First-principles data

## α-cristobalite SiO2(101) surface with 4.9 single silanol groups per nm², band of the Hf-O stretch of O bonded to Hf and La (mixed with the motion of the slab's own bonds; one mode per cell) at the reacting site after the step La-O-H* + Hf(NMe2)4 → La-O-Hf(NMe2)3* + HNMe2 (earlier: LaCp3 binds at O-H and loses Cp as CpH, then H2O replaces the grafted group's Cp with OH, releasing CpH (twice)), 1.6 nm² cell
r2SCAN+rVV10 results
remark: such values missed their lab check in r2SCAN+rVV10; other bonds also changed, which the equation doesn't show; the product may have lower forms; less sure, as it couples to atoms that were held
band position (harmonic approximation): 731 1/cm
harmonic frequency of the deuterated isotopologue (D replacing H): 730 1/cm

## wurtzite AlN (P63mc), Li on Al's site next to S on N's site, charge -1
r2SCAN meta-GGA results
remark: such values missed their lab check, which had only other elements
initial-state Al 2p core-level binding energy shift relative to the pristine crystal, averaged over 2 atoms at 2.8 Å from the defect center (lower value of 2 inequivalent site types at that distance): -0.21 eV
initial-state ΔEB(Al 2p) w.r.t. perfect crystal (one atom at r = 2.8 Å from defect center, higher-valued of 2 site types at this r): -0.14 eV
initial-state ΔBE(Al 2p) vs. defect-free crystal (single atom at r = 2.9 Å from defect center): -0.54 eV
initial-state contribution to the Al 2p XPS binding-energy shift from the pristine crystal, averaged over 2 atoms 3.1 Å from the defect centre: -0.76 eV
initial-state contribution to the Al 2p XPS binding-energy shift from the pristine crystal, averaged over 2 atoms 3.5 Å from the defect centre: -0.78 eV
initial-state contribution to the Al 2p XPS binding-energy shift from the pristine crystal, averaged over 2 atoms 3.7 Å from the defect centre: -0.86 eV

## Co (P6_3/mmc), (0001) cleavage with Ir replacing Co atoms at the fracture plane, 4.78 Ir per nm² or 1 per 4 primitive cells of the plane, neutral cell, cut between atomic planes 1.98 Å apart
DFT (PBEsol) results
decohesion stress at 0.25 Å opening without atomic relaxation: 29.0 GPa
decohesion stress at 0.45 Å opening without atomic relaxation: 35.6 GPa
decohesion stress at 0.52 Å opening without atomic relaxation: 36.0 GPa
decohesion stress at 0.65 Å opening without atomic relaxation: 35.1 GPa
decohesion stress at 0.9 Å opening without atomic relaxation: 29.9 GPa
decohesion stress at 1.4 Å opening without atomic relaxation: 17.4 GPa

## the gas-phase reaction Ru(dmbd)(CO)2 + Si(CH3)(OSiH3)3 → Ru(Si(OSiH3)3)(dmbd)(CH3)(CO)2, second reactant: a molecular model of a methyl; surface modeled: a low-k organosilicate; dmbd: 2,3-dimethylbutadiene
transition-state theory with Eckart tunneling on r2SCAN-D4//ωB97X-D3(BJ) results
remark: not checked against measurements; the pair has a much lower bound form, so the molecule may stay on the site instead; part of the path wasn't followed, so the barrier may be higher
log₁₀ of the rate coefficient in cm³ molecule⁻¹ s⁻¹ at 100 °C in the high-pressure limit: -23.8
log₁₀ of the rate coefficient in cm³ molecule⁻¹ s⁻¹ at 200 °C in the high-pressure limit: -22.5
log₁₀ of the rate coefficient in cm³ molecule⁻¹ s⁻¹ at 300 °C in the high-pressure limit: -21.7
log₁₀ of the rate coefficient in cm³ molecule⁻¹ s⁻¹ at 400 °C in the high-pressure limit: -21.0

## hydrogen loss from adsorbed C2H2 (C2H2* → CHC* + H*) on the Si/Ti-terminated C54-TiSi2(131) slab with bulk axes a < b < c
harmonic transition-state theory on RPBE//rev-vdW-DF2 results
lg(k_fwd/s⁻¹) at 200 °C: -0.7
lg(k_fwd/s⁻¹) at 300 °C: 1.8
lg(k_fwd/s⁻¹) at 400 °C: 3.6
300 °C reverse rate constant per site at unit coverages, log10(k/s⁻¹): 6.8
log10 of the reactive sticking probability at 300 °C: 0.0

## diamond cubic Si (Fd-3m), Pt on Si's site next to S on Si's site, charge +1, spin 1/2, about C1 symmetry, nucleus: Si with 1 Pt at 2.33 Å and 3 Si at 2.34 to 2.41 Å, 2.33 Å from the atom with the most spin
HSE06 hybrid DFT results
Voronoi atomic spin population ρ: 0.077 electrons
s contribution to the site's PAW-sphere spin magnetisation: 0.004 electrons
p-projected spin magnetization within the atom's PAW sphere: 0.020 electrons
d-orbital spin population in the atom's PAW sphere: 0.004 electrons

## perovskite-phase SrZrO3 with 1 gallium and 1 tantalum co-substituted for zirconium in every 8 formula units, lowest arrangement found, stress-free, space group P-1, pseudocubic axes a ≤ b ≤ c, single domain at 0 K and fixed strain
DFT (PBEsol) results
remark: the same calculation in r2SCAN+rVV10 missed its lab check
mean static relative permittivity: 40.3
a-axis static dielectric constant: 39.3
static κ along the b axis: 36.8
εc(0): 44.8

## InAs (F-43m), in biaxial tension in (100), equal strains in the plane, free along its normal
r2SCAN meta-GGA results
minimum phonon frequency over q-points commensurate with a small supercell at a biaxial strain of 18% (excluding acoustic modes at Γ, imaginary given as negative): 1.03 THz

## polar orthorhombic (Pca21) HfO2 with Al on 12.5% of the cation sites and compensating vacancies on 3.12% of the O sites, (111) film at -2% biaxial strain, one quasi-random Hf28Al4O62 cell, uniform polarization reversal with the polar and spacer layers swapping roles
DFT-LDA results
remark: not checked against measurements; a more distorted form of the stress-free polar phase is lower
energy of the polarization-reversed state with respect to the starting state, for a fixed dopant arrangement: -21.1 meV per formula unit
spontaneous polarization Ps (half the switched charge along c): 41.9 μC/cm2

## [Zn(C2H3O2)3(H2O)3]− in water, octahedral, singlet, ligand bound by 3 carboxyl O; ligand, in any protonation state: acetate
ωB97M-V/SMD//B3LYP-D4 with no outer waters results
intrinsic atomic orbital (IAO) charge of the Zn atom: 1.54 e
mean intrinsic atomic orbital charge per acetate ligand: -0.80 e
mean IAO charge of the aqua ligands: -0.05 e
maximum hydrogen IAO charge: 0.415 e

## Si(110)–SiO2 interface, Si dangling bond (backed by two O and one Si) with added SH (charge 0; 2.1 Å into the amorphous SiO2 from the interface; nearest its centre are S at 0.8 Å, H at 1.2 Å and Si at 1.5 Å) in a stack
PBEsol on HSE06 geometries results
remark: atoms' shifts narrowly missed their lab check; one small model of the interface
initial-state ΔBE(O 1s) due to the defect (single atom, 2nd highest ΔBE of 3 site types 3.5 Å from defect center): 0.16 eV
defect-induced chemical shift of the oxygen 1s binding energy (initial state, one atom, highest value among 3 environments at 3.5 Å from the defect centre): 0.27 eV
defect-induced initial-state Si 2p CLS of a single atom at 3.5 Å from the centre of the defect: 0.07 eV
defect-induced initial-state O 1s CLS of a single atom at 3.6 Å from the centre of the defect: -0.05 eV
defect-induced initial-state Si 2p CLS of a single atom at 3.8 Å from the centre of the defect: 0.04 eV
defect-induced initial-state Si 2p CLS of a single atom at 3.9 Å from the centre of the defect: 0.07 eV

## one W adatom on 0.25 ML C/Cu(100)
transition-state theory on RPBE with r2SCAN+rVV10's prefactor results
remark: not checked against measurements; a lower site may have been missed; the adatom is metastable, as it's lower once it enters or rearranges the surface; functionals disagree on its spin; the added element's arrangement is assumed
single-path hopping rate in the most favorable direction at 25 °C: 22 s⁻¹
single-path hopping rate in the most favorable direction at 100 °C: 3700 s⁻¹
single-path hopping rate in the most favorable direction at 250 °C: 1.3e+06 s⁻¹
single-path hopping rate in the most favorable direction at 400 °C: 3.2e+07 s⁻¹

## Zn-doped antipolar orthorhombic Pbca ZrO2 with 3.12% Zn on the cation sites and 1.56% charge-compensating O vacancies on the O sites, clamped to the polar phase's (001) plane at +2% biaxial strain, in its own lowest orientation, one quasi-random Zr31ZnO63 cell
DFT-LDA results
remark: not checked against measurements
theoretical band gap (counting any defect levels): 3.50 eV

## vacancy of In beside an adatom of H in free-standing monolayer InSe
dielectric-dependent range-separated hybrid r2SCAN results
remark: one charge is never the lowest in HSE06 (negative U); a lower state was found; such values missed their lab check
(2+/+) thermodynamic transition level above the valence band edge: 0.63 eV
(2+/+) thermodynamic transition level below the conduction band edge: 2.54 eV
defect level ε(+2/+1) with respect to the vacuum level: -6.31 eV

## gaseous P(CF3)3, name: tris(trifluoromethyl)phosphine
G0W0@ωB97X-D3(BJ)//ωB97X-D3(BJ) results
remark: not checked against measurements
binding energy of the occupied level numbered 14 from the HOMO, degenerate sets counted once: 38.9 eV

## C-type Y2O3, W_i diffusion, path: the lowest for long-range travel, charge +2
DFT (PBEsol) results
remark: the supercell may bias an open shell's anisotropy; not checked against measurements
minimum ∂Em/∂ε_biax over orientations, (001) plane, tensile strain positive: -130 meV/%
highest slope of migration energy vs. tensile biaxial strain in the (001) plane among hop orientations: 29 meV/%
minimum strain derivative of the migration barrier over orientations, uniaxial stress along [110] (tensile strain positive): -117 meV/%
highest change in migration barrier per unit tensile strain over all orientations, uniaxial stress along [110]: 86 meV/%